| formula | symmetry | system | theory | remark | result |
|---|---|---|---|---|---|
| TaMo₂N₃ | P3̄1m | - | r²SCAN | - | electronic DOS in a window of about ±0.4 eV centered on the Fermi energy 0.421 states/eV per atom |
| D019 Fe3Ge | P63/mmc | Li substituting for Ge, 1 in 6 | HSE03 | doubtful: the cells may differ in a second way, such as a distortion that only some of them made, so their differences needn't come from the stated change | electronic DOS in a window of about ±0.4 eV centered on the Fermi energy 0.393 states/eV per atom; spin polarisation near the Fermi level -41.40 %; total spin magnetic moment of the cell 51.96 μ_B; largest local magnetic moment (spin contribution) 3.121 μ_B |
| MnCo2Sn | P4/mmm | neutral Co-on-Sn antisite, 32-atom cell | r2SCAN+rVV10 | - | electronic DOS in a window of about ±0.4 eV centered on the Fermi energy 0.702 states/eV per atom; spin polarisation near the Fermi level -15.56 %; total spin magnetic moment of the cell 45.83 μ_B; largest local magnetic moment (spin contribution) 3.518 μ_B |
| TiNbMnRu | P4mm | - | HSE12s | - | electronic DOS in a window of about ±0.4 eV centered on the Fermi energy 0.237 states/eV per atom |
| ordered In₃Te₀.₅Se₁.₅S₂ | P1 | - | PBEsol | - | electronic DOS in a window of about ±0.4 eV centered on the Fermi energy 0.199 states/eV per atom; ΔE_mix vs. C2/m In₃Se₂S₂ and C2/m In₃Te₂S₂ 2.478 meV atom⁻¹ |
| BaAu₄Bi | F4̄3m | - | AM05 | - | electronic DOS in a window of about ±0.4 eV centered on the Fermi energy 0.308 states/eV per atom |
| Co₆Pd | P3̄m1 | platinum on the cobalt site (site 2 of 6), dopant: Pt, 8.33% | r²SCAN | - | electronic DOS in a window of about ±0.4 eV centered on the Fermi energy 0.848 states/eV per atom; spin polarisation near the Fermi level -67.89 %; total spin magnetic moment of the cell 20.8 μ_B; largest local magnetic moment (spin contribution) 2.096 μ_B |
| ordered Hf₀.₅Zr₀.₅Ga | C2 | neutral oxygen in an interstitial position, 32-site supercell | HSE06 | - | electronic DOS in a window of about ±0.4 eV centered on the Fermi energy 0.361 states/eV per atom |